Calculated properties

r2SCAN+D3(BJ) run on zinc metasilicate (space group Cmcm) finished: calculated energy gap = 3.71 eV
MACE-MPA-0+D3(BJ) (machine-learned potential) run on Bi4Sb2Se3 (space group P-3m1) (remark: without LO-TO splitting) finished: highest optical phonon frequency at Γ = 145 cm⁻¹
HSE06 run on β-manganese pyrovanadate (space group C2/m), ε_biax = -2.4% in the (001) plane, all other strains zero finished: frequency of the lowest Γ-point optical mode (negative values denote imaginary frequencies) = 54.81 cm⁻¹
r²SCAN run on Mn2HgC (space group R-3m) finished: D(E) averaged from about 0.2 eV below to about 0.2 eV above E_F = 0.396 states/eV per atom, average electron speed at the Fermi level = 4.561 10⁵ m/s, spin polarisation in the vicinity of the Fermi level = -21.22 %, max. atomic spin moment m_s = 2.938 μB
PBEsol run on Ti2V4MoWGe4 (space group Cm), in the unit cell of Ti2V4MoWSi4 finished: D(E) averaged from about 0.4 eV below to about 0.4 eV above E_F = 0.682 states/eV per atom
r2SCAN+D3(BJ) run on InGa7Te3Se5 (space group P3m1) finished: hole effective mass (harmonic mean over directions) = 0.332 mₑ
r2SCAN-L run on Sc4PdAg2Ga (space group R-3m) finished: calculated energy gap = 0.00 eV
WC run on AgZn5 (space group P-62m) finished: calculated energy gap = 0.00 eV
r²SCAN run on Sr2Ti2Sb2OF2 (space group I4/mmm) finished: heat of formation = -2.48 eV atom⁻¹
PET-OMAD-S (machine-learned potential) run on vanadium digermanide (space group I4/mmm) finished: elastic stiffness coefficient c44 = 130.8 GPa, Poisson's ratio (Voigt–Reuss–Hill average) = 0.211, longitudinal wave velocity of the polycrystalline aggregate = 5.979 km s⁻¹, polycrystalline transverse sound velocity = 3.620 km s⁻¹, Debye temperature Θ_D from the average sound velocity = 491.0 K
rigid-ion Morse (force field) run on LiAlSiGeO6 (space group P2), -0.5% equibiaxial strain in (010) finished: average volume per atom = 13.9 Å³ per atom
PBEsol run on Ni5Au3In4 (space group P3m1) finished: D(E) averaged from about 0.4 eV below to about 0.4 eV above E_F = 0.607 states/eV per atom